formula & space group & theory & result \\
\hline
monoclinic ZrTi2VC2N2 & P2/m, #10 & PBE & mean distance from Ti to its 6 nearest neighbours 2.169 Å; mean distance from Zr to its 6 nearest neighbours 2.242 Å \\
Hf2TiSnO8 & Cm & PBEsol & mean distance from Ti to its 6 nearest neighbours 1.984 Å; mean distance from Sn to its 6 nearest neighbours 2.052 Å \\
Y2TiNiO6 & P21/c & PBE & mean distance from Ti to its 6 nearest neighbours 1.974 Å; mean distance from Ni to its 6 nearest neighbours 2.085 Å \\
Hf2Zr2TiAlN6 & C2 & PBEsol & mean distance from Ti to its 6 nearest neighbours 2.222 Å; mean distance from Al to its 6 nearest neighbours 2.095 Å \\
orthorhombic Zr2TiC3 & Immm, #71 & PBE & mean distance from Ti to its 6 nearest neighbours 2.266 Å \\